compound	space group	system	method	result
TiCl3	-	sheet	HSE06	highest spin magnetic moment among all atomic sites 0.897 Bohr magnetons
BaZnSi	P63/mmc	(11-20) surface, 8.6 Å film	PBEsol	WF 3.0 eV